Calculated properties

compound & space group & case & theory & remark & substitution energy [eV] \\
\hline
Rb$_{2}$Sb$_{2}$Al$_{2}$O$_{7}$ & P-3m1, #164 & F substituting for O (5-fold site), 1 in 14 & MS-B86bl & doubtful: it includes the strain energy of another functional's geometry & 0.2 \\
lanthanum platinum gallium silicide (La$_{2}$Pt$_{4}$Ga$_{3}$Si) & C222, #21 & Hg substituting for Ga (5-fold site), 1 in 9 & optPBE-vdW & doubtful: it includes the strain energy of another functional's geometry & 1.4 \\
TaW$_{3}$S$_{4}$Se$_{4}$ & Cm, #8 & As substituting for Se (site 4 of 4), 1 in 8 & HSE06+D3(BJ) & doubtful: it includes the strain energy of another functional's geometry & 1.9 \\
intermetallic Sc$_{4}$AgCu & P4/mmm, #123 & Cd substituting for Cu, 1 in 4 & DFT (PBEsol) & - & 0.1 \\
hafnium tin platinum selenide (HfSnPt$_{2}$Se$_{8}$) & P2/m, #10 & Cr substituting for Pt (site 2 of 2), 1 in 4 & PET-OMat-S (machine-learned potential) & doubtful: it includes the strain energy of another functional's geometry & -0.4 \\
Hg$_{3}$Zn$_{3}$SeTe$_{5}$ & Pm, #6 & Sb substituting for Hg (site 2 of 3), 1 in 6 & DFT (PBEsol) & doubtful & 1.7 \\
MnFe2Ni2 & R-3m & Ru substituting for Fe, 1 in 14 & AM05 & doubtful: it includes the strain energy of another functional's geometry & 0.4 \\
tantalum sulfide (Ta$_{2}$S) & - & P substituting for S in a sheet, 1 in 8 & SevenNet-l3i5 (machine-learned potential) & - & 0.5 \\
chalcopyrite CdSnP2 & I-42d & Se substituting for Sn, 1 in 8 & MACE-MPA-0+D3(BJ) (machine-learned potential) & - & 1.7 \\
zirconium copper germanide (ZrCuGe) & Pnma, #62 & Ti substituting for Zr, 1 in 8 & DFT (PBEsol) & - & 0.6 \\
Sb$_{10}$Se$_{3}$ & R-3m, #166 & P substituting for Se (6-fold site), 1 in 12 & PET-OMAD-S (machine-learned potential) & doubtful: it includes the strain energy of another functional's geometry & 0.7 \\
iron diindium tetraselenide (FeIn$_{2}$Se$_{4}$) & I-4, #82 & Bi substituting for Fe, 1 in 5 & AM05 & doubtful: it includes the strain energy of another functional's geometry & -0.1 \\
C40 tungsten silicide & - & Cr substituting for W, 1 in 9 & DFT (PBEsol) & - & -0.1 \\
indium gallium antimonide (In$_{4}$Ga$_{3}$Sb$_{7}$) & R3, #146 & Te substituting for Sb (site 2 of 3), 1 in 14 & PET-MAD-S 1.6 (machine-learned potential) & - & -0.2 \\
Mg2Pd3Sn2 & R3m & Li substituting for Pd (site 2 of 3), 1 in 12 & r2SCAN meta-GGA & - & 0.9 \\
disodium tellurite (Na$_{2}$TeO$_{3}$) & P2$_{1}$/c, #14 & N substituting for O (site 3 of 3), 1 in 24 & r2SCAN meta-GGA & - & 5.0 \\